Within DFT (r2SCAN), TiTa2Ru3 [P4/mmm] is found to have a n(Ti 3d) per atom summed over filled states of 2.7, a Ti 3d-band center vs. EF (occupied states) of -3.08 eV, a n(Ta 5d) per atom summed over filled states of 3.8, a Ta 5d-band center vs. EF (occupied states) of -3.56 eV, a n(Ru 4d) per atom summed over filled states of 7.3 and a Ru 4d-band center vs. EF (occupied states) of -3.49 eV.
Within DFT (r2SCAN), Ca2CrN2 [C2/m] is found to have a minimum chromium–nitrogen bond distance d_min of 1.76 Å and a minimum calcium–nitrogen bond distance d_min of 2.37 Å.
rhombohedral Li3Y3TiS8 [R-3m, rhombohedral] was studied in DFT (r2SCAN), where its distance to the convex hull equals 19 meV per atom, its cohesive energy Ec equals 5.01 eV atom⁻¹ and its ρ_calc equals 3.14 g/cm3.
orthorhombic Sr3Ge5 [Cmcm, orthorhombic] was studied in DFT (r2SCAN), where its density of states at the Fermi level equals 0.41 per eV per atom.
orthorhombic BaPb3Ti4O12 [Pmm2, orthorhombic] was studied in r²SCAN shifted to the HSE06 gap, where its refractive index extrapolated to infinite wavelength equals 2.34, its optical permittivity ε_opt equals 5.48, its index of refraction n for 589 nm light equals 2.43, its birefringence in the long-wavelength limit equals 0.005, its Δn at 589 nm equals 0.019 and its reciprocal dispersive power equals 21.
Within DFT (r2SCAN), monoclinic FeCo2Pt6 [C2/m, monoclinic] is found to have an average QTAIM charge of Fe of 0.91 e, an average QTAIM charge of Co of 0.63 e and an average QTAIM charge of Pt of -0.36 e.
tetragonal VRu2Pt [P4/mmm, tetragonal] was studied in DFT (r2SCAN), where its magnetic moment equals 0.00 μB/atom.
Within DFT (r2SCAN), monoclinic Ta2V2C3 [C2/m, monoclinic] is found to have a Drude plasma energy ħΩ_p of 4.19 eV, a root-mean-square Fermi velocity of 3.90 ×10⁵ m/s, a ρ0 × λ of 11.8 ×10⁻¹⁶ Ω m², a smallest intraband plasma frequency of 3.67 eV, an ωp,max of 4.44 eV and a resistivity scaling figure of merit ρλ for the best axis of 10.6 ×10⁻¹⁶ Ω m².